Simulation summary

Formula & System & Theory & Remark & Result \\
\hline
bare W(110) slab & one impact of a neutral 25 eV Ne atom, incident along the normal, on a line that passes 0.87 Å from W at the top and 0.84 Å from W 2.1 Å below the top, slab at 0 K, depths below the host's highest atom, negative above it & r2SCAN molecular dynamics & one trajectory, not a mean & depth coordinate of the projectile at time 25.1 fs -0.92 angstrom; depth coordinate of the projectile at time 30.9 fs -1.08 angstrom; depth coordinate of the projectile at time 41.6 fs -1.82 angstrom; depth coordinate of the projectile at time 51.4 fs -2.72 angstrom; depth coordinate of the projectile at time 56.3 fs -3.17 angstrom; depth coordinate of the projectile at time 65.9 fs -4.08 angstrom \\
pristine GaN(10-10) & one impact of a neutral 15 eV Ar atom, incident along the normal, aimed at a point 0.1 Å from the middle of the widest gap between the top atoms, on a line that passes 1.64 Å from N at the top and 1.73 Å from Ga 0.3 Å below the top, slab at 0 K, depths below the host's highest atom, negative above it & r2SCAN molecular dynamics & one trajectory, not a mean & depth coordinate of the projectile at time 1.3 fs -3.24 angstrom; depth coordinate of the projectile at time 8.9 fs -2.59 angstrom; depth coordinate of the projectile at time 16.5 fs -1.94 angstrom; depth coordinate of the projectile at time 24.3 fs -1.31 angstrom; depth coordinate of the projectile at time 34.2 fs -0.62 angstrom; depth coordinate of the projectile at time 40 fs -0.34 angstrom \\
chlorinated monoclinic HfO2(-111) with 2.3 terminal Cl per nm² and 6.9 bridging Cl per nm² & one impact of a neutral 50 eV Ar atom, incident along the normal, aimed at a point 0.1 Å from the highest Hf atom, on a line that passes 0.10 Å from Hf at the top and 1.27 Å from O 1.5 Å below the top, slab at 0 K, depths below the host's highest atom, negative above it & r2SCAN molecular dynamics & one trajectory, not a mean & depth coordinate of the projectile at time 0.8 fs -4.77 angstrom; depth coordinate of the projectile at time 5 fs -4.12 angstrom; depth coordinate of the projectile at time 9.2 fs -3.47 angstrom; depth coordinate of the projectile at time 13.4 fs -2.82 angstrom; depth coordinate of the projectile at time 17.8 fs -2.17 angstrom; depth coordinate of the projectile at time 22.7 fs -1.54 angstrom \\
bare silicon (100) with p(2×2) dimer buckling & one impact of a neutral 35 eV Ar atom, incident along the normal, aimed at a point 0.1 Å from the highest Si atom, on a line that passes 0.10 Å from Si at the top and 1.82 Å from Si 1.4 Å below the top, slab at 0 K, at the moment of the greatest force on the projectile & r2SCAN molecular dynamics & the slab is thin for this impact; one trajectory, not a mean & depth of the projectile relative to the highest host atom (positive below, negative above) -1.19 angstrom \\